r²SCAN+U+rVV10 gives CsRbCoCl4 (P21/m) a m*<sub>DOS</sub> (electrons) of 16 m₀, an effective density of states in the conduction band at 300 K of 1.7e+21 per cm³, a separation between the lowest conduction band and the next one of the same spin of 0.02 eV, a m<sub>h</sub>* of 13 m₀, a valence-band density-of-states effective mass of 10 m₀ and a valence band effective density of states N<sub>v</sub> at 300 K of 8.4e+20 per cm³.
r²SCAN+U predicts that SrMn<sub>2</sub>(PO<sub>4</sub>)<sub>2</sub> (R-3) has a net magnetic moment μ of 0.00 μB/atom.
r²SCAN+U+rVV10 predicts that K<sub>2</sub>VBr<sub>4</sub>F<sub>2</sub> (I4/mmm) has a distance between the nearest vanadium and fluorine atoms of 1.76 Å, a distance between the nearest vanadium and bromine atoms of 2.53 Å and a distance between the nearest potassium and bromine atoms of 3.37 Å.
r2SCAN gives Mg<sub>2</sub>Rh<sub>3</sub>Ge<sub>2</sub> (R3m) an interband ε<sub>2</sub> at 3 eV of 8.8 and an interband ε<sub>2</sub> at 5 eV of 7.9.
r2SCAN gives MgIn2S4 (Fd-3m) a m*<sub>DOS</sub> (electrons) of 0.84 m₀, an effective density of states in the conduction band at 300 K of 1.9e+19 per cm³, an energy of the next conduction band above the lowest one of 0.00 eV, a m<sub>h</sub>* of 1.9 m₀, a valence-band density-of-states effective mass of 6.4 m₀ and a valence band effective density of states N<sub>v</sub> at 300 K of 4.1e+20 per cm³.
r²SCAN+U gives CsBaCrO<sub>4</sub> (P2<sub>1</sub>/m) a saturation magnetic polarisation J<sub>s</sub> of 0.079 T.
r2SCAN predicts that Ni<sub>4</sub>PdPt (Pmmm) has an electron occupation of the 3d subshell per nickel atom of 8.8, an occupied Ni 3d band center relative to the Fermi level of -2.13 eV, an electron occupation of the 4d subshell per palladium atom of 9.3, an occupied Pd 4d band center relative to the Fermi level of -3.48 eV, an electron occupation of the 5d subshell per platinum atom of 9.0 and an occupied Pt 5d band center relative to the Fermi level of -3.97 eV.
r2SCAN gives Zr<sub>4</sub>Pd<sub>2</sub>N (Fd-3m) a ħω_p (intraband, unscreened) of 2.05 eV, a lowest-energy plasmon of 12.91 eV, a −ε<sub>1</sub>/ε<sub>2</sub> at 633 nm of 0.07, an α<sub>s</sub> (opaque sample) of 47 %, a daylight transmittance of a 10 nm film of 34 % and an average interband contribution to Im(ε) in the 800–2500 nm range of 39.